How well do first-principles methods describe Li3Bi (Fm-3m)?

Formation energy: calculated: HSE06+D3 -0.72 eV/atom | measured: -224 kJ/mol, or -0.581 eV/atom (formation enthalpy, BiF3 type (D0_3), 298 K)
Density: calculated: HSE06+D3 5.77 g/cm³ | measured: 5.03 g/cm³ (X-ray density)
Band gap: calculated: HSE06+D3 0.88 eV | measured: 0.7 eV (thermal gap)